DFT results

Calculations on the point defect La$_{Ca}$ in Ca$_2$MgCu$_4$Si$_3$ [C222] (substitution level 1/6) with r²SCAN-L (remark: doubtful: it includes the strain energy of another functional's geometry) yield a substitution energy of -0.77 eV.
With LDA, we obtain for the point defect Pd$_{Rh}$ in MnRh$_2$S$_4$ [I4$_1$/amd] (substitution level 1/8) (remark: doubtful: it includes the strain energy of another functional's geometry) a substitution energy of 0.89 eV.
Calculations on the point defect Cd$_{Al}$ (site 2 of 2) in InAl$_2$B$_2$As$_5$ [Cm] (substitution level 1/6) with HSE06 yield a substitution energy of 1.72 eV.
With HSE06, we obtain for the point defect Mn$_{Cu}$ in lautite (CuAsS) (substitution level 1/8) (remark: doubtful: it includes the strain energy of another functional's geometry) a substitution energy of -0.27 eV.